First-principles data

[r2SCAN meta-GGA] löllingite (FeAs2): net magnetic moment μ = 0.00 Bohr magnetons per atom
[r2SCAN meta-GGA] Ba5YbIn4F24 [P4/m] (remark: the magnetic order is undecided): net magnetic moment μ = 0.01 Bohr magnetons per atom